crystal	symmetry	system	method	remark	result	measured
RuBiFe2O6	R3	at 3 GPa	HSE06	-	maximum spin magnetic moment on a single atom 4.111 Bohr magnetons	-
GeHf2O6	C222	+1% biaxial strain in the (100) plane	r2SCAN	-	me* 0.64 m0	-
β-NaFeO2-type magnesium silicon nitride	-	+1.2% shear strain between [001] and [010]	PBEsol	-	hole conductivity effective mass (directional harmonic mean) 1.394 m0; energy difference ΔE with respect to the unstrained lattice 0.584 meV atom⁻¹; shear stress τ 1.462 GPa	-
TiW	P21/m	+1.5% biaxial strain in the (001) plane	rev-vdW-DF2	without LO-TO splitting	highest phonon wavenumber at q = 0 (without LO–TO splitting) 259 cm-1	-
SbNiS3	C2/m	at 1.5 GPa	r2SCAN+rVV10	-	density of electronic states g(E) within roughly 0.2 eV on either side of the Fermi level 0.411 states/eV per atom	-
VNbO4	P-421m	spins alternating (100) planes	rSCAN	-	net spin moment 0.00 Bohr magnetons per atom	-
ordered In0.25Ga0.75Te	P3m1	-2% uniaxial strain along [1-100]	MACE-MPA-0+D3(BJ) (machine-learned potential)	-	V/N 30.1 Å³/atom	-
Zr5TiN6	C2/m	-	PET-OMat-S (machine-learned potential)	-	softest optical mode frequency at q = 0 (negative if unstable) 122.5 cm-1	-
Zn2Hg2S2TeSe	Pm	-1.5% biaxial strain in the (001) plane, other dimensions held	Stillinger-Weber (force field)	-	energy difference ΔE with respect to the unstrained lattice 5.966 meV atom⁻¹; half-trace of the in-plane stress tensor (compression negative) -2.578 GPa	-
NiCu2Al3	P4/mmm	-	PET-OMat-S (machine-learned potential)	-	B0 132 GPa	-
WMo2VS8	Imm2	-2.4% biaxial strain in the (010) plane	r2SCAN+D3(BJ)	-	density of electronic states g(E) within roughly 0.4 eV on either side of the Fermi level 0.236 states/eV per atom; energy difference ΔE with respect to the unstrained lattice 19.02 meV atom⁻¹; half-trace of the in-plane stress tensor (compression negative) -7.439 GPa	-
Zr7P4O8	P-1	-	PBE	doubtful	hole conductivity effective mass (directional harmonic mean) 1.118 m0	-
Ti2HfCN2	Immm	-	PBEsol	-	formation enthalpy -1.63 eV atom⁻¹	-
CoNiSi4	P4/mmm	-	WC	-	density of electronic states g(E) within roughly 0.2 eV on either side of the Fermi level 0.200 states/eV per atom	-
ordered Ge0.25Si0.75O2	Cmmm	+0.8% biaxial strain in the (001) plane	GLLB-SC	-	me* 0.47 m0	-
MnFe3	Pmm2	+1.6% biaxial strain in the (010) plane, other dimensions held	PBEsol	-	average nearest-neighbour interatomic distance 2.398 angstrom; shortest Mn–neighbor distance in the first coordination shell 2.398 angstrom; longest Mn–neighbour distance in the first coordination sphere 2.498 angstrom	-
MgZnO2	R-3m	-	PBE	-	B0 157 GPa	-
Zr2Pd5Zn5	Cm	-1.6% biaxial strain in the (001) plane	PBE	-	V/N 16.2 Å³/atom	-
Cu3Au-type PdAu3	-	-	PET-OMat-S (machine-learned potential)	-	B0 143 GPa	-
ordered Si0.5Ge0.5C7	Imm2	+3% biaxial strain in the (001) plane, other dimensions held	PBE	-	half-trace of the in-plane stress tensor (compression negative) 21.26 GPa	-
HfFe6Ga6	Immm	-1.5% biaxial strain in the (001) plane	LDA	-	V/N 12.4 Å³/atom	-
hydrogen (H)	Cmce	-	GW (G0W0@PBE)	-	theoretical minimum direct energy gap 15.66 eV	H2 (solid, P63/mmc): optical gap = 10.9 eV (electronic excitation threshold at zero pressure)
Sr3SnI8	P3m1	-	rev-vdW-DF2	-	me* 0.43 m0	-
NaCl-type zinc telluride	-	-	PBEsol	-	density ρ 7.061 g/cc; average nearest-neighbour interatomic distance 2.831 angstrom; lattice parameter along the a axis 5.662 angstrom; mean bond length between the Zn site and its 6 nearest neighbours 2.831 angstrom	ZnTe (F-43m): density = 5.6 g/cm³